Calculated properties

formula, case, functional, remark, IR intensity per cell from the dynamic dipole normal to the surface [km/mol]
amorphous SiO2 with 4.1 OH per nm², "band of the bend of OH bonded to Si (mixed with the Si-O stretch of OH bonded to Si; motion of the slab's own bonds; one mode per cell) at the reacting site after the step O-H* + SiHCl3 → O-SiHCl2* + HCl, 1.5 nm² cell", DFT (PBEsol), "not checked against measurements; one small patch, and a learned potential made the glass; the product may have lower forms", 64